Calculated properties

Formula & Space group & System & Theory & Result \\
\hline
ordered Ga0.5Al0.5P0.75As0.25 & P1, no. 1 & neutral P-on-As antisite defect (next to 2 Al and 2 Ga), 32-atom host supercell, chemical potentials taken from the elemental phases & MACE-MPA-0 (machine-learned potential) & E_form -0.26 eV \\
CdO & Fm-3m & neutral Cd vacancy, 32-atom cell & LDA & density of states within about 0.4 eV of the Fermi energy 0.509 states/eV per atom \\